Calculated properties

[rev-vdW-DF2] reaction Ru(dmbd)(CO)3* → Ru(dmbd)(CO)2* + CO* on Ru(0001) precovered with 7.5 O per nm², 1.59 nm² cell, dmbd: 2,3-dimethylbutadiene: Ru-O distance in the transition state (breaking bond) = 3.25 Å, magnitude of the transition state's imaginary frequency (rigid slab) = 68 cm-1, net Bader charge on the adsorbate in the transition state = -0.55 e, zero-point correction to the forward barrier = -0.03 eV